orthorhombic Mo1 S8 Ti1 V2 (Pmm2) | LDA | calculated electronic band gap: 0.00 eV
tetragonal Mg1 Mo1 Ru2 (P4/mmm) | PBEsol | density of electronic states g(E) within roughly 0.2 eV on either side of the Fermi level: 0.515 states/eV per atom | average Fermi velocity: 3.876 10⁵ m/s | modulus of rigidity (Hill average): 92.32 GPa | VRH Young's modulus: 237.3 GPa | C11: 303.0 GPa | C12: 169.0 GPa
monoclinic Co4 Fe6 Ni1 Pt1 (C2/m) | PBEsol | ρ: 9.939 g/cm3 | average nearest-neighbour interatomic distance: 2.433 angstrom | lattice parameter a: 7.699 angstrom | cell parameter along the c axis: 6.028 angstrom | conventional unit-cell parameter β: 108.5 ° | average Pt-site bond length (12 nearest neighbors): 2.574 angstrom
lithium niobate-type zinc metagermanate, [11-20] axis strained by +2%, remaining dimensions unchanged | r²SCAN+D3(BJ) | orientationally averaged electronic relative permittivity ε_r,∞: 4.387 | long-wavelength index of refraction (isotropic average): 2.095
tetragonal Hg3 Te7 Zn4 (I-4m2) | HSE06 | calculated electronic band gap: 1.06 eV
orthorhombic Ag1 La1 Pt2 Tl2 (Cccm) | HSE06 | E_f: -0.35 eV per atom
tetragonal Pd2 Pt1 Ta1 (P4/mmm) | MS-B86bl | E_f: -0.46 eV per atom
monoclinic Fe2 Os1 P8 Ru1 (C2/m), uniaxial strain ε = +1% along [001] | HSE06 | distance from Fe to its farthest first-shell neighbor: 2.264 angstrom | mean strain normal to the load axis: -0.159 %